DFT results

DFT (PBEsol) gives F on the P site (F$_{\mathrm{P}}$) in indium monophosphide (InP) (neutral charge state, relaxed off-site F, interstitial-vacancy-like configuration) a distance from F to In (the 2 nearest In among the neighbors of F and of its starting site) of 2.24 Å, a distance from F to In (the 3rd nearest In among the neighbors of F and of its starting site) of 2.99 Å and a distance from F to In (the 4th nearest In among the neighbors of F and of its starting site) of 2.99 Å.